We ran DFT (r2SCAN) on NaCa2OsO6 (P2_1/c) and found that its average volume per atom is 12.4 A^3/atom. When M'-GdTaO4 is calculated with HSE06 with independent particles, the Abbe number νd calculated with HSE06 bands is 44.6 and the ion-clamped IPA dielectric constant computed on HSE06 bands is 4.06. We ran DFT (r2SCAN) on the (20-25) surface of HfZrTaW3 (R3m) and found that its surface energy γ is 3.15 J/m². We ran hybrid DFT (HSE06) on NbSe2Br2 (P-1) and found that its calculated energy gap is 1.85 eV. We ran HSE06 with spin-orbit coupling where it matters, averaged at 300 K, over all directions on ordered Sb2Se0.75S2.25 (P-1) and found that its HSE06 mean hole effective mass mh* is 0.98 m₀. When RbSb (P2_12_12_1) is calculated with hybrid DFT (HSE06), the total magnetic moment per atom is 0.00 μ_B/atom. We ran G₀W₀@r²SCAN on BaZr(BO3)2 (R-3c) and found that its calculated minimum direct gap minus fundamental gap from G0W0, excluding exciton binding is 0.00 eV. When HgIn4Te2Se (P2/m) is calculated with r²SCAN+rVV10, from the Fermi surface, the mean intraband plasma frequency is 4.03 eV. We ran HSE06 with independent particles, at 193 nm on elpasolite Cs2NaScF6 and found that its HSE06 birefringence at 193 nm (if below the direct band gap) is 0.000 and its real part of the refractive index at 193 nm from HSE06 bands (provided the direct gap exceeds the photon energy) is 1.61. When CuHg2GaS4 (I-4) is calculated with r²SCAN+rVV10, the a-axis lattice thermal conductivity at 300 K (r2SCAN, phonon BTE) is 0.92 W/m-K, the lattice thermal conductivity along the b axis at 300 K (BTE, r2SCAN) is 0.92 W/m-K, the lattice thermal conductivity along the c axis at 300 K (BTE, r2SCAN) is 0.75 W/m-K, the thermal-conductivity-weighted median phonon mean free path at 300 K from r2SCAN BTE calculations is 16.3 nm, the lattice contribution to the thermal conductivity at 300 K (directional average, single isotope per element, r2SCAN + BTE) is 0.87 W/m-K and the four-phonon scattering rate of heat-carrying phonons normalized to their total rate at 300 K (Boltzmann equation, r2SCAN functional) is 41.8 %. When GeTeO5 (P2_1) is calculated with DFT (r2SCAN), the bulk elastic modulus is 87 GPa. We ran DFT (r2SCAN) on Ca4NiO6 (R-3c) and found that its κL along the highest-κ direction at 300 K (r2SCAN, BTE) is 6.17 W/m-K. We ran r²SCAN+rVV10 on BaMgTe2 (001) (Pnma) and found that its surface energy γ is 0.57 J/m². When wurtzite GaN (P63mc) (carriers: electrons) is calculated with full matrix elements in PBEsol, on HSE06's bands, the full-matrix-element electron mobility is 1800 cm²/Vs. We ran DFT (r2SCAN) on ordered Hf0.125Zr0.875 (Immm) and found that its shear modulus is 47 GPa and its modulus of elasticity is 120 GPa. When Na2ZnPtO4 (P2/c) (start: r²SCAN, carriers: electrons) is calculated with G₀W₀@r²SCAN, the G0W0 electron effective mass along the lightest direction is 0.75 m₀, the electron effective mass m* from one-shot GW along the axis of largest mass is 5.62 m₀, the assured m*_DOS,e (G₀W₀) is 2.37 m₀, the G0W0 Fermi surface complexity factor for electrons is 2.7 and the assured G₀W₀ conduction-band complexity factor is 2.6. When Ag2ZnSiS4 (Pc) (gap: HSE06) is calculated with r²SCAN with the gap of HSE06, with independent particles, the max. principal optical refractive index extrapolated to zero photon energy is 2.39 and the Wemple–DiDomenico oscillator energy is 6.6 eV. When I-Cu2WS4 (I-42m) is calculated with PBEsol, with the gap widened to HSE06's, the optical dielectric constant ε∞ with the gap opened to match HSE06 is 5.8 and the static relative permittivity εr with the bandgap opened to match HSE06 is 6.2. We ran r²SCAN+rVV10 on Sc5Sb4Te (010) (Immm) and found that its surface energy γ is 0.69 J/m². When La2MgGeO6 (R-3) is calculated with r²SCAN+rVV10, the average volume per atom is 11.6 A^3/atom. When Ca3SnSe4 (R-3m) is calculated with DFT (r2SCAN), the density is 4.32 g cm⁻³, the signed distance to the hull of all other phases (positive above) is 36 meV/atom and the cohesion energy is 4.27 eV per atom. When SrCu2Ga (Fm-3m) is calculated with DFT (r2SCAN), the total magnetic moment per atom is 0.00 μ_B/atom. We ran r²SCAN, quasi-harmonic to first order on Mn6Sn2CN (P4/mmm) and found that its mean linear thermal expansion coefficient at 300 K from r2SCAN is 13.3 ppm/°C, its mean linear CTE (300–1000 K, r2SCAN) is 14.5 ppm/°C, its r2SCAN-calculated mean Grüneisen constant at 300 K is 1.44 and its r2SCAN thermal pressure coefficient at 300 K is 3.81 MPa/K. We ran DFT (r2SCAN) on Tm5Al2O2 (Imma) and found that its shear modulus is 39 GPa and its modulus of elasticity is 101 GPa.